{"compound": "CuNb2C MAX phase", "method": "DFT (PBEsol)", "lowest zone-center optical phonon frequency (negative if imaginary) [1/cm]": 50.67}
{"compound": "PdMoHf2", "space_group": "Fm-3m", "system": "neutral Pd-on-Mo antisite, 32-atom simulation cell", "method": "hybrid DFT (HSE06)", "density of states within about 0.4 eV of the Fermi energy [states/eV per atom]": 0.476}
{"compound": "Cu5Mg(1 1 0) surface", "space_group": "C2/m", "system": "film thickness 10.0 Å", "method": "hybrid DFT (HSE06)", "density of states within about 0.2 eV of the Fermi energy [states/eV per atom]": 0.262}
{"compound": "PdCo2La6(11-20) surface", "space_group": "P-31m", "system": "film thickness 13.9 Å", "method": "hybrid DFT (HSE06)", "computed band gap [eV]": 0.0}